We ran DFT-PBE on lithium iridate (C2/m, No. 12) and found that its cell volume per atom is 13.4 Å3/atom.
We ran DFT-PBE on LaLuAl$_{2}$O$_{6}$ (P4/mmm, No. 123) and found that its cell volume per atom is 10.5 Å3/atom.
We ran DFT-r2SCAN on B2 AlRh (Pm$\bar{3}$m, No. 221) and found that its D(E) averaged from about 0.2 eV below to about 0.2 eV above E$_{F}$ is 0.243 states/eV per atom and its mean carrier speed at the Fermi energy is 6.151 10⁵ m/s.
When Rb$_{2}$FBr (P4/mbm, No. 127) (-1% axial strain in the [100] direction) is calculated with DFT-r2SCAN, the elastic strain energy is 0.262 meV/atom and the σ (uniaxial, tension positive) is -0.275 GPa.
We ran MACE-MPA-0 (machine-learned potential) on Cu$_{3}$Fe (Fm$\bar{3}$m, No. 225) (remark: without LO-TO splitting) and found that its highest-frequency Γ mode without LO–TO splitting is 230 cm-1.
When Li$_{3}$Fe$_{3}$TeO$_{8}$ (R$\bar{3}$m, No. 166) (+1.6% axial strain in the [0001] direction) is calculated with DFT-PBEsol, the mean lateral strain ε$_{lat}$ is -0.182 %.
We ran DFT-PBE on Li$_{2}$MnV$_{3}$O$_{8}$ (R3m, No. 160) (under 4 GPa) and found that its largest atomic spin magnetic moment is 4.094 Bohr magnetons.
We ran rev-vdW-DF2 on ordered PdGe$_{0.5}$Si$_{0.5}$ (P2$_{1}$, No. 4) (-0.8% biaxial strain parallel to (001)) and found that its D(E) averaged from about 0.2 eV below to about 0.2 eV above E$_{F}$ is 0.284 states/eV per atom.
When PbCaHf$_{2}$O$_{6}$ (P4/mmm, No. 123) is calculated with MACE-MPA-0 (machine-learned potential) (remark: without LO-TO splitting), the highest-frequency Γ mode without LO–TO splitting is 812 cm-1.
We ran optB88-vdW on Mg$_{3}$Au (P6$_{3}$/mmc, No. 194) (-1.6% biaxial strain parallel to (0001)) and found that its D(E) averaged from about 0.2 eV below to about 0.2 eV above E$_{F}$ is 0.258 states/eV per atom, its elastic strain energy is 5.416 meV/atom and its avg. in-plane stress (+ = tension) is -2.507 GPa.
When W2CoNi (Pmmm) is calculated with revTPSS, the D(E) averaged from about 0.2 eV below to about 0.2 eV above E$_{F}$ is 0.735 states/eV per atom and the mean carrier speed at the Fermi energy is 3.727 10⁵ m/s.
When NiZnSb (F-43m) is calculated with DFT-PBEsol, the volumetric mass density is 8.168 g/cm³, the nearest-neighbor distance averaged over all atoms is 2.532 angstrom, the lattice constant a is 5.847 angstrom and the mean distance d$_{avg}$ of the 4 nearest atoms from the Zn site is 2.532 angstrom.